Simulation summary

crystal & system & functional & remark & result \\
\hline
amorphous Al2O3 with 7.2 OH groups/nm² & Si atom (bonded to 3 O and C) of intact adsorbed SiPh(OMe)3, adsorbed at an areal density of 0.45/nm² & r2SCAN ΔSCF on r2SCAN+rVV10 geometries & not checked against measurements; one small patch, and a learned potential made the glass; the surface is metastable, as it has a lower form & Si 2p3/2 core-level shift vs. Si bonded to 3 O and C in gas-phase SiPh(OMe)3 0.71 eV; initial-state part of the Si 2p3/2 shift (relative to Si bonded to 3 O and C in gaseous SiPh(OMe)3) 1.44 eV; final-state (screening) part of the Si 2p3/2 shift (relative to Si bonded to 3 O and C in gaseous SiPh(OMe)3) -0.73 eV \\
amorphous HfO2 with 6.7 OH per nm² & Si atom (in a molecule with no bond to the surface; bonded to N and 3 C; one of 2 alike) of intact adsorbed SiMe3(NHSiMe3), coverage 0.84 per nm² & HSE06 ΔSCF on r2SCAN+rVV10 geometries & not checked against measurements; one small patch, and a learned potential made the glass & Si 2p3/2 binding energy shift referenced to Si bonded to N and 3 C in gaseous SiMe3(NHSiMe3) -0.41 eV \\